Computed values

At the TASK on r²SCAN geometries level, heavily manganese-doped 3C-SiC (F-43m, doping concentration 1.5×10²¹ cm⁻³, 3.12% Si-site substitution) (periodic dopants in charge state q = 0, undoped lattice parameters from r2SCAN, w/o SOC) (remark: not checked against measurements) shows a Mn d-band center (minority spin, in the conduction band) relative to the valence band maximum of 3.60 eV, a bottom of the Mn d level in the conduction band in the minority-spin channel, referenced to the valence band maximum of 2.79 eV, an E_top(Mn d, minority spin, in CB) − E_VBM of 4.48 eV, an electron occupancy of the spin-down (minority) Mn d level in the conduction band of 0.0 % and a Mn-projected weight of the minority-spin Mn d level within the conduction band of 66 %.